Calculated properties

When a Cl atom (bonded to C of the surface) of reacted Cl2 (split into CH3Cl (with CH3 from the slab, with no bond to the surface) and Cl (on Si)) on α-cristobalite SiO<sub>2</sub>(101) with a surface Si–CH<sub>3</sub> density of 4.9 nm⁻² (coverage 0.61 per nm²) is calculated with PBEsol ΔSCF on r2SCAN+rVV10 geometries (remark: its lab check passed, but had no case like this; other products may be lower), the core-level Cl 2p3/2 binding energy (from the vacuum level of the adsorbate-free surface, calibrated to one measured line) is 205.13 eV.